First-principles data

- Al1 Ga1 Sb2 (space group R3m), -1.2% biaxial strain parallel to (0001): DFT (r2SCAN) strain energy Es 3.386 meV per atom, direction-averaged in-plane stress σip (positive for tension) -1.546 GPa